Simulation summary

[PBEsol on HSE06 geometries] GaN, vacancy on the Ga sublattice next to Ga-site Ge, charge +1, spin 3/2, about C1 symmetry, nucleus: Ga with 4 N at 1.93 to 1.94 Å, 1.93 Å from the atom with the most spin (remark: the ground state is unsure; the isotropic part lacks core polarization): isotropic hf interaction constant a of ⁶⁹Ga = -29.9 MHz, ⁶⁹Ga anisotropic hyperfine parameter b (A∥ = a + 2b) = -0.73 MHz
[PBEsol on HSE06 geometries] zinc-blende GaP [F-43m], interstitial H, charge 0, spin 1/2, about C3v symmetry, nucleus: Ga with 4 P at 2.35 to 2.38 Å and 1 H at 2.53 Å, 3.9 Å from the atom with the most spin, mean of 3 alike (remark: this charge is never the stable one; the isotropic part lacks core polarization): isotropic hf interaction constant a of ⁶⁹Ga = 229 MHz, ⁶⁹Ga anisotropic hyperfine parameter b (A∥ = a + 2b) = 6.72 MHz
[DFT-HSE06] InGaZnO4 [P2/m], vacancy of Ga next to a vacancy of O, Ga and Zn ordered in rows, charge 0, spin 1/2, on the O site with 2 Ga and 2 Zn at a mean 1.99 Å, about C1 symmetry, nucleus: Ga with 5 O at 1.88 to 2.12 Å, 3.86 Å from the atom with the most spin (remark: the isotropic part lacks core polarization): isotropic hf interaction constant a of ⁶⁹Ga = -11.1 MHz, ⁶⁹Ga anisotropic hyperfine parameter b (A∥ = a + 2b) = 1.45 MHz
[r2SCAN on HSE06 geometries] beta-Ga2O3, interstitial O next to interstitial O, charge +1, spin 1/2, about C1 symmetry, nucleus: Ga with 4 O at 1.79 to 2.03 Å, 2.41 Å from the atom with the most spin (remark: this charge is never the stable one; the isotropic part lacks core polarization; in a test radical the isotropic part was over 25% off the all-electron value): isotropic hf interaction constant a of ⁶⁹Ga = -10.2 MHz, ⁶⁹Ga anisotropic hyperfine parameter b (A∥ = a + 2b) = 1.13 MHz